r2SCAN on HSE06 geometries run on 4H-SiC in P63mc, vacancy of Si, 4H polytype, charge -3, spin 1/2, on the quasi-cubic site of Si, about Cs symmetry, nucleus: C with 3 Si at 1.78 to 1.79 Å, 3.39 Å from the atom with the most spin (remark: rough, as it's sensitive to the k-mesh; in a test radical the isotropic part was over 25% off the all-electron value) finished: carbon-13 contact hyperfine coupling = 3.31 MHz, ¹³C anisotropic hyperfine parameter b (A∥ = a + 2b) = 1.70 MHz